Relaxed structures from a DFT study of these cases:
- interstitial Ar in TiSi (Pnma)
- a neutral Si vacancy in TiSi (Pnma)
- Ar trapped at a vacancy of Si in TiSi (Pnma)
- a neutral Ti vacancy in TiSi (Pnma)
- Ar trapped at a vacancy of Ti in TiSi (Pnma)
- Ar migration by the interstitial mechanism in TiSi (Pnma)

They can include metastable forms, forms that only their symmetry keeps from distorting, and reference structures, such as a clean host or a free molecule. Many lattices were held, and may come from another functional. Learned potentials proposed many of the starting structures, and made any amorphous part.

A supercell (1 Ar, 48 Si and 48 Ti atoms), relaxed in r2SCAN:
97
Lattice="6.511 0 9.9845 6.511 0 -9.9845 6.511 10.8964 0" pbc="T T T"
Si 12.615 9.893 -8.167
Ti 10.887 8.126 -8.115
Ti 8.595 6.358 -6.863
Si 6.724 0.84 -6.78
Si 13.313 8.163 -6.73
Ti 8.369 2.72 -6.521
Ti 5.369 2.724 -5.654
Si 10.043 4.537 -5.692
Si 10.041 8.154 -5.707
Ti 11.875 6.345 -5.648
Ti 11.859 9.949 -5.608
Ti 7.651 0.899 -4.353
Ti 7.651 4.549 -4.353
Si 9.478 6.354 -4.263
Ti 14.175 8.171 -4.342
Si 9.483 9.983 -4.276
Si 15.989 9.989 -4.261
Si 9.493 2.724 -4.2
Ti 4.426 0.893 -3.176
Si 6.233 2.724 -3.229
Si 6.229 6.374 -3.214
Si 12.733 6.361 -3.245
Si 12.74 9.97 -3.214
Ti 10.915 0.9 -3.111
Ti 10.914 4.548 -3.113
Ti 10.909 8.17 -3.139
Ti 8.607 6.389 -1.857
Ti 15.147 6.36 -1.87
Ti 8.636 9.985 -1.87
Ti 15.118 9.956 -1.857
Si 6.796 0.893 -1.786
Ti 8.603 2.724 -1.839
Si 13.304 4.534 -1.808
Si 6.796 4.555 -1.786
Si 6.795 8.193 -1.779
Si 13.305 8.152 -1.779
Si 3.599 0.903 -0.721
Si 9.983 0.866 -0.724
Ti 5.43 2.724 -0.679
Ti 11.649 2.724 -0.663
Si 3.6 4.546 -0.722
Si 9.983 4.582 -0.725
Si 10.057 8.171 -0.731
Si 16.568 8.174 -0.731
Ti 5.387 6.387 -0.634
Ti 11.85 6.365 -0.648
Ti 11.897 9.958 -0.635
Ti 18.362 9.979 -0.647
Si 14.005 2.724 -0.192
Ti 1.012 0.54 0.62
Ti 7.638 0.884 0.637
Ti 7.639 4.564 0.637
Ti 14.033 4.909 0.618
Ti 14.173 8.148 0.641
Ti 7.663 8.198 0.641
Si 9.418 2.724 0.713
Si 9.472 6.381 0.726
Si 16.034 6.358 0.697
Si 9.524 9.987 0.697
Si 15.983 9.963 0.727
Ar 3.122 2.729 1.569
Ti 10.884 0.915 1.828
Si 6.222 2.724 1.76
Si 12.742 2.724 1.767
Ti 10.885 4.533 1.828
Si 6.286 6.398 1.779
Si 12.614 6.452 1.818
Si 12.794 9.948 1.779
Ti 4.502 0.774 1.872
Ti 4.506 4.677 1.871
Ti 10.886 8.218 1.87
Ti 8.626 2.724 3.112
Ti 8.629 6.38 3.138
Ti 8.595 9.987 3.123
Ti 15.139 9.965 3.138
Si 6.821 0.902 3.218
Si 6.822 4.546 3.218
Si 13.237 4.607 3.204
Si 13.312 8.182 3.255
Si 10.066 0.882 4.23
Si 10.066 4.566 4.23
Si 3.533 0.91 4.294
Si 10.042 8.191 4.278
Ti 11.875 10 4.337
Ti 5.384 2.724 4.36
Ti 11.86 6.395 4.377
Ti 7.682 0.921 5.636
Si 9.544 2.724 5.591
Ti 7.682 4.527 5.636
Ti 14.175 8.173 5.643
Si 9.483 6.361 5.709
Si 6.226 2.724 6.737
Si 12.734 9.983 6.74
Ti 10.938 4.555 6.807
Ti 10.91 8.174 6.846
Ti 8.875 2.724 7.928
Si 6.793 0.914 8.177

A supercell (1 Ar, 48 Si and 48 Ti atoms), relaxed in r2SCAN:
97
Lattice="6.511 0 9.9845 6.511 0 -9.9845 6.511 10.8964 0" pbc="T T T"
Si 12.733 9.974 -8.216
Ti 10.922 8.149 -8.118
Si 6.782 0.908 -6.785
Ti 8.624 2.708 -6.85
Ti 8.632 6.342 -6.847
Si 13.314 8.169 -6.777
Ti 5.359 2.734 -5.657
Si 10.053 4.534 -5.717
Si 10.053 8.166 -5.712
Ti 11.87 9.978 -5.657
Ti 11.869 6.362 -5.637
Ti 7.645 0.908 -4.402
Ti 7.656 4.567 -4.376
Ti 14.167 8.145 -4.375
Si 9.484 6.355 -4.275
Si 9.489 9.989 -4.269
Si 9.458 2.744 -4.239
Si 15.969 9.968 -4.239
Si 6.23 2.762 -3.276
Si 12.74 9.95 -3.276
Si 6.216 6.361 -3.235
Si 12.727 6.351 -3.235
Ti 4.428 0.908 -3.142
Ti 10.899 0.907 -3.119
Ti 10.907 4.553 -3.135
Ti 10.906 8.166 -3.13
Si 6.876 0.908 -1.997
Ti 8.615 6.344 -1.87
Ti 15.125 6.368 -1.87
Ti 8.566 9.925 -1.889
Ti 8.63 2.732 -1.833
Si 6.828 4.57 -1.805
Si 13.282 4.565 -1.772
Si 6.772 8.147 -1.772
Si 13.338 8.142 -1.804
Ti 15.141 9.979 -1.833
Si 3.293 0.908 -0.869
Ti 5.3 2.94 -0.758
Ti 11.812 9.776 -0.755
Si 10.095 0.907 -0.704
Si 3.473 4.587 -0.728
Si 10.066 4.553 -0.724
Si 9.985 8.126 -0.728
Si 16.578 8.158 -0.724
Ti 11.89 2.739 -0.638
Ti 5.359 6.333 -0.639
Ti 11.869 6.378 -0.64
Ti 18.401 9.973 -0.638
Ar 5.645 0.912 0.257
Ti 1.1 0.908 0.629
Ti 7.663 4.53 0.632
Ti 14.15 4.556 0.634
Ti 7.639 8.156 0.634
Ti 14.175 8.182 0.632
Ti 7.882 0.906 0.743
Si 2.934 2.726 0.695
Si 9.544 2.756 0.735
Si 9.469 6.345 0.732
Si 15.98 6.367 0.732
Si 9.446 9.986 0.695
Si 16.056 9.955 0.735
Si 12.733 2.738 1.768
Si 6.228 6.342 1.775
Si 12.739 6.37 1.775
Ti 10.93 0.908 1.867
Si 6.278 2.823 1.923
Ti 4.387 4.539 1.851
Ti 10.922 4.563 1.866
Ti 10.897 8.173 1.852
Si 12.788 9.89 1.921
Ti 4.225 0.907 2.052
Ti 8.646 2.732 3.146
Ti 8.632 6.37 3.137
Ti 8.624 10.004 3.135
Ti 15.157 9.98 3.146
Si 13.314 4.543 3.207
Si 6.805 0.908 3.254
Si 6.822 4.584 3.28
Si 13.332 8.13 3.278
Si 10.061 0.908 4.273
Si 10.053 4.546 4.273
Ti 11.869 6.35 4.347
Si 10.053 8.178 4.268
Si 3.515 0.908 4.375
Ti 5.357 2.73 4.388
Ti 11.869 9.982 4.388
Ti 7.656 0.908 5.651
Si 9.489 2.724 5.715
Ti 7.666 4.541 5.66
Si 9.484 6.357 5.71
Ti 14.176 8.171 5.659
Si 6.207 2.73 6.774
Ti 10.907 8.159 6.849
Si 12.718 9.982 6.774
Ti 10.906 4.546 6.855
Ti 8.566 2.787 8.095
Si 6.785 0.908 8.205

A supercell (1 Ar, 48 Si and 48 Ti atoms), relaxed in r2SCAN:
97
Lattice="6.511 0 9.9845 6.511 0 -9.9845 6.511 10.8964 0" pbc="T T T"
Si 12.709 9.967 -8.221
Ti 10.907 8.156 -8.136
Si 6.704 0.863 -6.776
Ti 8.316 2.74 -6.808
Ti 8.609 6.349 -6.849
Si 13.321 8.184 -6.753
Si 10.064 4.541 -5.702
Si 10.051 8.148 -5.713
Ti 5.351 2.731 -5.633
Ti 11.894 6.36 -5.635
Ti 11.858 9.955 -5.636
Ti 7.675 0.916 -4.391
Ti 7.668 4.558 -4.383
Ti 14.185 8.152 -4.355
Si 9.486 2.729 -4.254
Si 9.489 6.367 -4.256
Si 9.489 9.981 -4.29
Si 15.996 9.984 -4.259
Ti 4.623 0.91 -3.463
Si 6.287 2.762 -3.222
Si 6.215 6.352 -3.233
Si 12.73 6.36 -3.228
Si 12.798 9.955 -3.227
Ti 10.927 0.924 -3.142
Ti 10.92 4.534 -3.148
Ti 10.931 8.18 -3.131
Ti 8.629 2.735 -1.857
Ti 15.133 6.339 -1.863
Ti 8.615 6.382 -1.852
Ti 8.541 9.869 -1.878
Ti 15.141 9.981 -1.862
Si 6.808 0.91 -1.796
Si 6.821 4.571 -1.779
Si 6.741 8.146 -1.776
Si 13.336 8.146 -1.781
Si 13.267 4.587 -1.734
Ar 3.613 0.899 -1.43
Si 10.042 0.908 -0.734
Si 3.543 4.538 -0.693
Si 10.043 4.548 -0.725
Si 10.051 8.186 -0.72
Si 16.557 8.175 -0.733
Ti 11.858 2.724 -0.63
Ti 5.452 2.824 -0.599
Ti 5.353 6.353 -0.628
Ti 11.853 6.382 -0.639
Ti 11.97 9.888 -0.59
Ti 18.37 9.985 -0.644
Ti 7.623 0.901 0.624
Ti 7.647 4.546 0.637
Ti 7.644 8.178 0.616
Ti 14.161 8.156 0.625
Ti 1.071 0.92 0.693
Si 2.95 2.712 0.738
Si 9.459 2.723 0.711
Ti 14.132 4.541 0.658
Si 9.467 6.364 0.711
Si 15.933 6.395 0.694
Si 9.409 9.955 0.709
Si 15.978 9.983 0.705
Ti 4.455 0.605 1.828
Ti 10.879 0.888 1.829
Si 6.264 2.728 1.8
Si 12.643 2.733 1.778
Ti 4.456 4.828 1.82
Si 6.309 6.42 1.775
Si 12.711 6.373 1.764
Si 12.827 9.915 1.797
Ti 10.867 4.566 1.852
Ti 10.909 8.177 1.859
Si 4.099 2.718 2.772
Ti 8.623 2.739 3.122
Ti 8.655 6.389 3.14
Ti 15.157 9.944 3.127
Si 6.861 0.858 3.219
Si 6.865 4.599 3.229
Si 13.214 4.598 3.214
Si 13.325 8.145 3.247
Ti 8.592 9.985 3.152
Si 10.027 0.901 4.204
Si 3.549 0.909 4.283
Si 10.044 4.55 4.277
Si 10.054 8.192 4.277
Ti 11.853 6.385 4.356
Ti 11.898 9.985 4.358
Ti 5.631 2.734 4.53
Ti 7.667 0.902 5.649
Si 9.486 2.722 5.703
Ti 7.675 4.544 5.675
Si 9.494 6.358 5.716
Ti 14.171 8.173 5.657
Ti 10.907 8.166 6.846
Si 12.726 9.988 6.775
Si 6.261 2.726 6.886
Ti 10.926 4.532 6.862
Ti 8.554 2.837 8.134
Si 6.84 0.892 8.265

A supercell (1 Ar, 48 Si and 48 Ti atoms), relaxed in r2SCAN:
97
Lattice="6.511 0 9.9845 6.511 0 -9.9845 6.511 10.8964 0" pbc="T T T"
Si 12.751 9.989 -8.202
Ti 10.944 8.168 -8.131
Ti 8.582 6.388 -6.885
Si 6.791 0.913 -6.762
Ti 8.611 2.73 -6.835
Si 13.305 8.163 -6.767
Si 10.035 4.549 -5.722
Si 10.044 8.168 -5.736
Ti 5.363 2.725 -5.633
Ti 11.871 6.346 -5.636
Ti 11.868 9.982 -5.648
Ti 7.653 0.916 -4.361
Ti 7.65 4.541 -4.357
Si 9.47 2.733 -4.254
Si 9.468 6.359 -4.292
Ti 14.16 8.148 -4.347
Si 9.484 9.974 -4.281
Si 15.971 9.999 -4.221
Si 12.757 9.976 -3.274
Si 6.227 2.717 -3.231
Si 6.226 6.35 -3.242
Si 12.742 6.339 -3.228
Ti 4.399 0.9 -3.133
Ti 10.924 0.91 -3.129
Ti 10.914 4.539 -3.147
Ti 10.91 8.152 -3.143
Ti 8.604 6.315 -1.895
Ti 8.615 9.977 -1.87
Si 6.82 0.914 -1.798
Ti 8.626 2.689 -1.847
Si 6.8 4.513 -1.793
Si 13.336 4.528 -1.791
Ti 15.163 6.359 -1.831
Si 6.811 8.156 -1.802
Si 13.31 8.153 -1.772
Ti 15.154 9.964 -1.829
Ti 11.637 10.082 -0.959
Si 10.004 4.484 -0.758
Si 10.099 0.905 -0.715
Si 3.427 0.968 -0.711
Si 3.572 4.523 -0.75
Ti 11.794 6.185 -0.694
Ti 5.419 6.324 -0.652
Si 9.947 8.104 -0.724
Si 16.67 8.16 -0.729
Ti 5.35 2.722 -0.639
Ti 11.901 2.735 -0.642
Ti 18.435 9.99 -0.631
Si 12.213 8.22 0.508
Ti 1.111 0.928 0.648
Ti 7.841 1.057 0.619
Ti 7.615 4.467 0.633
Ti 14.174 4.555 0.634
Ti 14.499 8.012 0.589
Ti 7.616 8.148 0.624
Si 2.911 2.773 0.712
Si 9.561 2.757 0.736
Si 9.354 6.241 0.685
Si 16.131 6.27 0.725
Si 9.408 9.989 0.723
Si 16.015 10.003 0.738
Ar 12.498 10.638 1.131
Si 6.22 2.688 1.808
Si 12.738 2.74 1.782
Si 6.227 6.326 1.783
Si 12.715 6.313 1.784
Ti 10.931 0.916 1.862
Ti 4.189 1.045 1.927
Ti 4.42 4.483 1.868
Ti 10.898 4.543 1.861
Ti 10.507 7.959 2.02
Si 13.206 8.291 3.022
Ti 8.641 2.744 3.135
Ti 15.148 9.995 3.138
Si 6.787 4.52 3.223
Si 13.305 4.533 3.233
Ti 8.59 6.33 3.164
Ti 8.616 9.995 3.164
Si 6.86 0.932 3.369
Si 3.523 0.908 4.323
Si 10.056 0.908 4.273
Si 10.069 4.552 4.278
Ti 11.877 6.396 4.322
Ti 5.349 2.732 4.372
Si 10.011 8.178 4.392
Ti 11.869 10.004 4.401
Ti 7.658 4.528 5.627
Ti 14.145 8.171 5.578
Ti 7.704 0.925 5.712
Si 9.5 2.735 5.711
Si 9.477 6.334 5.756
Si 6.224 2.723 6.769
Ti 10.93 4.527 6.84
Ti 10.932 8.174 6.846
Si 12.753 9.992 6.774
Ti 8.613 2.752 8.107
Si 6.807 0.913 8.219

A supercell (1 Ar, 47 Si and 48 Ti atoms), relaxed in r2SCAN:
96
Lattice="6.511 0 9.9845 6.511 0 -9.9845 6.511 10.8964 0" pbc="T T T"
Si 12.719 9.986 -8.201
Ti 10.899 8.16 -8.124
Ti 8.538 2.834 -6.86
Ti 8.621 6.331 -6.841
Si 13.255 8.143 -6.758
Si 6.825 0.909 -6.745
Si 10.052 4.515 -5.691
Si 10.048 8.164 -5.705
Ti 5.358 2.724 -5.629
Ti 11.864 6.334 -5.624
Ti 11.869 9.989 -5.629
Ti 7.653 4.55 -4.354
Ti 14.164 8.164 -4.354
Ti 7.633 0.909 -4.323
Si 9.474 6.358 -4.265
Si 9.473 9.991 -4.272
Si 9.473 2.722 -4.239
Si 15.984 9.992 -4.239
Ti 4.408 0.909 -3.161
Si 6.224 2.731 -3.218
Si 6.223 6.358 -3.214
Si 12.734 6.356 -3.214
Si 12.735 9.982 -3.218
Ti 10.902 0.908 -3.1
Ti 10.908 4.554 -3.123
Ti 10.907 8.17 -3.136
Ti 8.623 6.359 -1.852
Ti 15.134 6.354 -1.852
Ti 8.611 9.976 -1.867
Si 6.795 0.909 -1.779
Ti 8.608 2.736 -1.83
Si 6.796 4.548 -1.773
Si 13.306 4.547 -1.759
Si 6.795 8.166 -1.759
Si 13.307 8.165 -1.772
Ti 15.119 9.977 -1.83
Si 3.52 0.909 -0.799
Si 10.047 0.909 -0.713
Ti 5.366 2.729 -0.651
Si 3.538 4.54 -0.724
Si 10.053 4.548 -0.715
Si 10.049 8.174 -0.724
Si 16.564 8.166 -0.716
Ti 11.877 9.985 -0.651
Ti 11.873 2.727 -0.633
Ti 5.362 6.354 -0.639
Ti 11.873 6.36 -0.639
Ti 18.384 9.987 -0.633
Ti 1.132 0.908 0.635
Ti 7.675 0.909 0.624
Ti 7.667 4.564 0.635
Ti 14.179 8.149 0.635
Si 2.968 2.72 0.704
Si 9.483 2.731 0.726
Ti 14.162 4.535 0.659
Si 15.996 6.343 0.727
Si 9.485 6.37 0.727
Ti 7.651 8.178 0.659
Si 9.479 9.993 0.704
Si 15.995 9.983 0.726
Ti 4.615 0.909 1.53
Si 12.719 2.728 1.783
Si 6.284 2.759 1.765
Si 6.214 6.352 1.766
Si 12.725 6.362 1.766
Si 12.795 9.954 1.765
Ti 10.907 0.908 1.866
Ti 4.41 4.529 1.866
Ti 10.899 4.554 1.86
Ti 10.921 8.184 1.866
Ti 8.637 2.739 3.133
Ti 8.62 6.382 3.144
Ti 8.539 9.88 3.124
Ti 15.148 9.975 3.133
Si 6.827 0.908 3.195
Si 6.825 4.565 3.22
Si 13.255 4.571 3.226
Si 13.336 8.148 3.22
Ar 3.629 0.909 3.571
Si 10.044 0.909 4.268
Si 10.048 4.549 4.28
Si 10.051 8.199 4.293
Ti 5.452 2.8 4.383
Ti 11.864 6.38 4.36
Ti 11.962 9.914 4.383
Ti 7.625 0.909 5.621
Ti 7.652 4.538 5.639
Ti 14.162 8.175 5.639
Si 9.473 2.723 5.713
Si 9.474 6.355 5.72
Si 6.218 2.73 6.788
Ti 10.907 4.544 6.849
Si 12.73 9.984 6.788
Ti 10.908 8.16 6.862
Ti 8.611 2.737 8.117
Si 6.792 0.909 8.215

A supercell (1 Ar, 48 Si and 47 Ti atoms), relaxed in r2SCAN:
96
Lattice="6.511 0 9.9845 6.511 0 -9.9845 6.511 10.8964 0" pbc="T T T"
Ar 7.21 0.906 -9.646
Ti 10.885 8.133 -8.102
Si 12.692 9.914 -8.101
Ti 8.62 6.355 -6.852
Ti 8.59 2.753 -6.84
Si 6.765 0.907 -6.719
Si 13.285 8.131 -6.723
Si 10.036 4.539 -5.717
Si 10.051 8.16 -5.706
Ti 5.351 2.741 -5.58
Ti 11.869 6.328 -5.62
Ti 11.862 9.97 -5.58
Ti 7.654 0.908 -4.337
Si 9.478 2.722 -4.283
Ti 7.66 4.544 -4.335
Si 9.486 6.351 -4.261
Ti 14.171 8.167 -4.335
Si 9.475 9.99 -4.283
Si 15.989 9.99 -4.283
Ti 10.912 0.908 -3.175
Si 6.239 2.727 -3.201
Si 12.736 6.349 -3.205
Si 6.225 6.362 -3.205
Si 12.75 9.984 -3.201
Ti 4.416 0.908 -3.139
Ti 10.909 4.539 -3.123
Ti 10.911 8.177 -3.125
Ti 8.648 2.728 -1.86
Ti 15.138 6.345 -1.853
Ti 8.627 6.366 -1.853
Ti 8.649 9.974 -1.915
Ti 15.159 9.983 -1.86
Si 6.823 0.907 -1.772
Si 6.809 4.547 -1.769
Si 13.326 4.526 -1.761
Si 6.815 8.186 -1.76
Si 13.32 8.164 -1.769
Si 3.568 0.907 -0.742
Si 10.075 0.908 -0.712
Ti 11.888 2.723 -0.658
Si 3.552 4.535 -0.705
Si 10.06 4.546 -0.71
Si 10.063 8.177 -0.705
Si 16.572 8.165 -0.71
Ti 18.401 9.99 -0.657
Ti 5.397 2.73 -0.647
Ti 11.887 6.344 -0.635
Ti 5.376 6.367 -0.635
Ti 11.909 9.981 -0.647
Ti 7.662 0.907 0.628
Ti 7.664 4.551 0.635
Ti 14.176 8.16 0.635
Si 2.953 2.717 0.707
Si 9.479 2.734 0.717
Ti 14.174 4.558 0.668
Si 15.996 6.348 0.721
Si 9.485 6.363 0.722
Ti 7.663 8.153 0.668
Si 9.465 9.994 0.707
Si 15.99 9.977 0.717
Si 6.233 2.733 1.746
Si 12.744 9.978 1.747
Ti 4.419 0.907 1.837
Si 6.219 6.346 1.78
Si 12.731 6.365 1.78
Ti 10.836 0.908 1.909
Si 12.693 2.797 1.883
Ti 4.406 4.545 1.857
Ti 10.886 4.579 1.882
Ti 10.917 8.166 1.857
Ti 8.629 2.718 3.128
Ti 8.62 6.356 3.133
Ti 8.59 9.958 3.145
Ti 15.14 9.994 3.128
Si 6.784 0.907 3.157
Si 6.803 4.533 3.211
Si 13.314 8.178 3.212
Si 13.285 4.58 3.261
Si 3.508 0.908 4.227
Si 10.067 0.907 4.282
Ti 5.338 2.719 4.292
Si 10.051 4.551 4.279
Si 10.036 8.173 4.268
Ti 11.849 9.992 4.292
Ti 11.869 6.383 4.364
Ti 7.635 0.907 5.503
Ti 7.665 4.559 5.623
Ti 14.176 8.152 5.624
Si 9.475 2.722 5.701
Si 9.486 6.361 5.723
Si 6.212 2.773 6.665
Si 12.723 9.938 6.665
Ti 10.911 4.535 6.859
Ti 10.909 8.173 6.862
Si 6.794 0.908 7.848
Ti 8.649 2.737 8.07
